HSE06 at r2SCAN's lattice predicts that antisite nitrogen on the oxygen sublattice (NO) in disilicon dinitride oxide (Cmc2_1) (charge state +1, Cs symmetry) has a ⟨d(N–Si)⟩ over 2 Si neighbors of the defect N of 1.773 angstrom.